Simulation summary

compound & space group & functional & result \\
\hline
Ba$_2$LaAlSe$_5$ & Cmc2$_1$, no. 36 & r2SCAN+rVV10 & principal EFG component V$_{zz}$ at the La site 2.47 ×10²¹ V/m²; quadrupole asymmetry parameter for lanthanum 0.10; magnitude of the La quadrupole coupling constant 12.3 MHz; highest NQR transition frequency for La 2.64 MHz; principal EFG component V$_{zz}$ at the Al site -1.83 ×10²¹ V/m²; quadrupole asymmetry parameter for aluminum 0.29 \\
BiCu$_2$F$_6$ & P-1, no. 2 & r2SCAN+U & principal EFG component V$_{zz}$ at the Bi site -9.52 ×10²¹ V/m²; quadrupole asymmetry parameter for bismuth 0.77; magnitude of the Bi quadrupole coupling constant 97.1 MHz; highest NQR transition frequency for Bi 15.4 MHz \\
antiperovskite La$_3$AlN & - & r2SCAN+rVV10 & principal EFG component V$_{zz}$ at the La site -26.8 ×10²¹ V/m²; quadrupole asymmetry parameter for lanthanum 0.00; magnitude of the La quadrupole coupling constant 133 MHz; highest NQR transition frequency for La 28.6 MHz; principal EFG component V$_{zz}$ at the Al site 0.00 ×10²¹ V/m²; principal EFG component V$_{zz}$ at the N site 0.00 ×10²¹ V/m² \\
C$_4$H$_4$ClN$_3$ & P2$_1$/c, no. 14 & r2SCAN+rVV10 & principal EFG component V$_{zz}$ at the Cl site 33.4 ×10²¹ V/m²; quadrupole asymmetry parameter for chlorine 0.16; magnitude of the Cl quadrupole coupling constant 66.1 MHz; highest NQR transition frequency for Cl 33.2 MHz \\
TlPuTeO6 & Ima2 & r2SCAN+U & principal EFG component V$_{zz}$ at the Tl site 8.89 ×10²¹ V/m²; quadrupole asymmetry parameter for thallium 0.33; principal EFG component V$_{zz}$ at the Te site 13.3 ×10²¹ V/m²; quadrupole asymmetry parameter for tellurium 0.17 \\
ErNi4P2 & P42/mnm, no. 136 & r2SCAN & principal EFG component V$_{zz}$ at the Ni site -1.54 ×10²¹ V/m²; quadrupole asymmetry parameter for nickel 0.26; magnitude of the Ni quadrupole coupling constant 6.05 MHz; highest NQR transition frequency for Ni 3.06 MHz; principal EFG component V$_{zz}$ at the P site 2.21 ×10²¹ V/m²; quadrupole asymmetry parameter for phosphorus 0.66 \\
Ni6GeSi & P4/mmm & r2SCAN & principal EFG component V$_{zz}$ at the Ge site -0.30 ×10²¹ V/m²; quadrupole asymmetry parameter for germanium 0.00; magnitude of the Ge quadrupole coupling constant 1.43 MHz; highest NQR transition frequency for Ge 0.239 MHz; principal EFG component V$_{zz}$ at the Si site -0.43 ×10²¹ V/m²; quadrupole asymmetry parameter for silicon 0.00 \\
Au6Zn8In & R-3 & r2SCAN & principal EFG component V$_{zz}$ at the In site 17.6 ×10²¹ V/m²; quadrupole asymmetry parameter for indium 0.00; magnitude of the In quadrupole coupling constant 328 MHz; highest NQR transition frequency for In 54.6 MHz \\